ZnSc3O (Pm-3m) was studied in PBEsol, where its cell volume per atom equals 16.0 Å3/atom.
Within the Boltzmann equation for a metal (r²SCAN, scaled by Ziman's formula, with PBEsol's spin-orbit correction), BiNiZr (F-43m) is found to have a ρ_ph(77 K) from Ziman's formula (r2SCAN, with any SOC correction) of 11.50 micro-ohm cm.
The (20-3) surface of TiSe7 (P21/m) was studied in r²SCAN+D4, where its surface energy per unit area equals 0.15 J/m^2.
Within r²SCAN+rVV10, the (11-20) surface of ThMo6Se8 (R-3) is found to have a surface energy per unit area of 0.78 J/m^2.
Ga2InMg(100) (P4/mmm) was studied in r²SCAN, where its surface energy per unit area equals 0.57 J/m^2.
Within r²SCAN+U, W2Zn3Pb2SrO12 (I41/acd) is found to have a compression modulus of 124 GPa.
Within r²SCAN, CaSiB2O6(11-26) (R-3) is found to have a surface energy per unit area of 0.92 J/m^2.
MoO2(0001) (P63/mmc) was studied in r²SCAN+D4, where its surface energy per unit area equals 0.18 J/m^2.
Within Boltzmann equation in r²SCAN, NiGeO3 (R-3) (temperature: 300) (remark: without scattering by spins) is found to have an average κ_L (r2SCAN, 300 K) of 17.6 W/m·K, a minimum principal component of κ_ph(300 K) from the BTE at the r²SCAN level of 16.19 W/m·K and a highest-to-lowest directional ratio of lattice thermal conductivity κ_l at room temperature obtained by solving the BTE with r2SCAN force constants of 1.13.
MoRbSbO6 (Ima2) was studied in r²SCAN, where its calculated band gap equals 2.89 eV.
Cu8Sr16O23 (P-1) was studied in r²SCAN+U, where its MFP above which phonons contribute half of κ_L at room temperature from the Boltzmann transport equation with r²SCAN+U equals 42.3 nm and its four-phonon contribution to the total scattering rate of heat-carrying phonons at room temperature (BTE, r2SCAN+U) equals 4.5 %.
Within r²SCAN, Ta2OsC3 (P-62m) is found to have a modulus of rigidity of 162 GPa and a Young's modulus of 412 GPa.
Within r²SCAN, Be3Li4B3 (Im-3m) is found to have a density ρ of 1.54 g cm⁻³, a decomposition energy (negative if stable) of 254 meV atom⁻¹, an E_coh of 3.52 eV/atom and a DOS at the Fermi level of 0.23 per eV per atom.
V2SiO4 (Pmma) was studied in Boltzmann equation in r²SCAN+U, where its coherence fraction κ_C/κ_L at room temperature (r2SCAN+U, BTE) equals 2.45 % and its average phonon linewidth-to-frequency ratio at room temperature from the Boltzmann transport equation with r2SCAN+U equals 0.64 %.
CoBe8Ga (R-3m) (spin-orbit: if heavy) was studied in r²SCAN, where its r2SCAN resistivity of a square wire of width 8 nm at room temperature, including any spin-orbit correction equals 42.5 micro-ohm cm.
Within r²SCAN+rVV10, Cd2MgTe3 (Cc) is found to have a density ρ of 5.12 g cm⁻³, a decomposition energy (negative if stable) of 2 meV atom⁻¹ and an E_coh of 2.68 eV/atom.
Within Slack's formula on r²SCAN's elastic constants, Pt3Ir2P10 (P21/c) is found to have a phonon thermal conductivity at room temperature (Slack model) of 17.1 W/m·K.
Within AMSET without the carriers' screening of phonons (r²SCAN's bands fitted to HSE06's, with spin-orbit coupling), PbGeS2 (P21/c) (temperature: 600, bands: hse06, carriers: electrons, doping: 19) is found to have an AMSET-calculated electron mobility μ_e at 600 K of 20 cm²/Vs, an AMSET electron mobility along the second-best axis at 600 K of 19 cm²/Vs, a polar optical phonon (POP) fraction of intrinsic electron scattering at 600 K of 97 %, a polar optical phonon scattering rate of electrons in the pure crystal at 600 K of 171.9 per ps, an AMSET-calculated mobility at 600 K for an electron concentration of 10¹⁹ cm⁻³ of 19 cm²/Vs and an electrical conductivity at an electron concentration of 10¹⁹ cm⁻³ and 600 K (AMSET) of 30 S/cm.
Within r²SCAN, Li2ZrAlB8 (P6/mmm) is found to have a net magnetization of 0.00 μB per atom.
Within r²SCAN, AlGaHgGeAs4(120) (P222) is found to have a surface energy per unit area of 0.65 J/m^2.
Within r²SCAN, Ru2LiSi(311) (Fm-3m) is found to have a surface energy per unit area of 1.94 J/m^2.
SnPd3O8 (P21/c) (temperature: 300) was studied in r²SCAN, where its lattice thermal conductivity along the most conductive direction at room temperature (BTE, r2SCAN) equals 37.19 W/m·K, its isotopically pure average lattice thermal conductivity at room temperature (r2SCAN, BTE) equals 31.79 W/m·K, its four-phonon (4ph) share of scattering among the phonons responsible for heat transport at room temperature from the Peierls–Boltzmann equation in r2SCAN equals 4.2 %, its Λ at κ_cum/κ_L = 0.5 (r2SCAN phonon BTE, 300 K) equals 137.4 nm, its r2SCAN-BTE κ_l ∥ a at room temperature equals 32.87 W/m·K and its b-axis lattice thermal conductivity at room temperature from the Boltzmann transport equation with r2SCAN equals 26.94 W/m·K.
Within r²SCAN, for the best-conducting or the mean polarisation, Al2InS4 (Fd-3m) is found to have a lowest plasmon energy for the electric field along the most conductive direction or averaged over directions of 1.55 eV.
SnZnAg2S4 (C2221) was studied in r²SCAN, where its net magnetization equals 0.00 μB per atom.